DFT results

Within GGA-PBE, monoclinic Fe2Ni4LiZnAl4 (Pm) is found to have a mean distance from Zn to its 14 nearest neighbours of 2.663 Å and a mean distance from Li to its 14 nearest neighbours of 2.656 Å.